InAlNSb (space group R3m, No. 160) was studied in r2SCAN meta-GGA (remark: doubtful), where its avg. Fermi velocity vF equals 4.419 10⁵ m/s.
Within DFT (PBE), Fe₂CoPd (space group P4/mmm, No. 123) (remark: doubtful) is found to have an avg. Fermi velocity vF of 3.528 10⁵ m/s.
PtTe₂ (space group P3̄m1, No. 164) (keeping the VTe₂ lattice) was studied in PBE+D3(BJ) (remark: doubtful), where its avg. Fermi velocity vF equals 6.107 10⁵ m/s.
Within WC, B11 TiAu (remark: doubtful) is found to have an avg. Fermi velocity vF of 4.237 10⁵ m/s.